[r2SCAN meta-GGA] MgInMnCl6 (P312, #149): heat of formation = -1.58 eV/atom
[PET-OMat-S (machine-learned potential)] Nb2W5 (R-3m, #166): heat of formation = -0.04 eV/atom
[vdW-DF-cx] NiPdAu7 (P-31m, #162) (remark: doubtful: it includes the strain energy of another functional's geometry): heat of formation = 0.03 eV/atom
[r2SCAN meta-GGA] Pt4Cd3Al (I4/mmm, #139): heat of formation = -0.55 eV/atom
[SevenNet-0 (machine-learned potential)] La3Zn2In4 (C2/m, #12): heat of formation = -0.51 eV/atom
[PET-OMAD-S (machine-learned potential)] Ti4SnSe10 (P-3m1, #164) (remark: doubtful: it includes the strain energy of another functional's geometry): heat of formation = -0.95 eV/atom
[DFT-LDA] RhGe4 (P3121, #152) (remark: doubtful: it includes the strain energy of another functional's geometry): heat of formation = -0.24 eV/atom
[r2SCAN meta-GGA] langasite-type Ca3Al3Si2NbO14: heat of formation = -3.31 eV/atom
[SevenNet-0 (machine-learned potential)] Pb2GeO4 (Pnma, #62): heat of formation = -1.42 eV/atom
[DFT-LDA] Ta2SnS4Se2 (P3m1, #156) (remark: doubtful: it includes the strain energy of another functional's geometry): heat of formation = -0.75 eV/atom
[LAK] ordered AgGaSe0.5Te1.5 (Fmm2, #42) (remark: doubtful: it includes the strain energy of another functional's geometry): heat of formation = -0.14 eV/atom
[DFT (PBEsol)] PtCu2Al (P4/mmm, #123): heat of formation = -0.48 eV/atom
[SOGGA] ScIn2S4 (Imma, #74) (remark: doubtful: it includes the strain energy of another functional's geometry): heat of formation = -0.96 eV/atom
[AM05] MoCo3Si5 (I-4m2, #119): heat of formation = -0.50 eV/atom
[DFT-LDA] CFN (P4/nmm, #129): heat of formation = -0.10 eV/atom
[DFT (PBEsol)] KZrS2 (R-3m, #166): heat of formation = -1.59 eV/atom
[SevenNet-l3i5+D3(BJ) (machine-learned potential)] H5PCl2 (Imm2): heat of formation = -0.30 eV/atom
[DFT-LDA] ordered Mg0.25Hg0.75Se0.25S0.25Te0.5 (Cm, #8) (remark: doubtful: it includes the strain energy of another functional's geometry): heat of formation = -0.43 eV/atom
[r2SCAN meta-GGA] NbV4Rh5 (P4/mmm, #123): heat of formation = -0.41 eV/atom
[HSE06 hybrid DFT] Cs2NaFeBr6 (Fm-3m, #225) (remark: not the ground state): heat of formation = -1.51 eV/atom
[PET-OMat-S (machine-learned potential)] YCo2P2 (I4/mmm, #139): heat of formation = -1.04 eV/atom
[r2SCAN meta-GGA] TaNbPd (P4/nmm, #129): heat of formation = -0.27 eV/atom
[AM05] MoCr2AlC2 (P63/mmc, #194) (remark: doubtful: it includes the strain energy of another functional's geometry): heat of formation = -0.08 eV/atom
[r2SCAN meta-GGA] Hf2ZrGeO8 (I-42m): heat of formation = -3.38 eV/atom
[HSE06 hybrid DFT] ordered PbS0.625Se0.125Te0.25 (P2/m, #10): heat of formation = -0.51 eV/atom
[MACE-MPA-0 (machine-learned potential)] Co2NiAl (P4/mmm): heat of formation = -0.25 eV/atom
[r2SCAN meta-GGA] Sr3NiPtO6 (R-3c, #167) (remark: doubtful: it includes the strain energy of another functional's geometry): heat of formation = -2.17 eV/atom
[DFT (PBEsol)] Pu2Pd2In (P4/mbm) (remark: not the ground state): heat of formation = -0.57 eV/atom
[SCAN+rVV10] In5N2PAs2 (Imm2, #44) (remark: doubtful: it includes the strain energy of another functional's geometry): heat of formation = -0.10 eV/atom
[HSE06 hybrid DFT] Sn2HfO4 (P42/mbc): heat of formation = -2.21 eV/atom
[DFT (PBEsol)] ordered ScTe0.75Se0.25 (Pm-3m, #221), Imma order with 50% unlike pairs: heat of formation = -1.25 eV/atom
[r2SCAN meta-GGA] FeSe2I (C2/m, #12) (remark: doubtful: it includes the strain energy of another functional's geometry): heat of formation = -0.07 eV/atom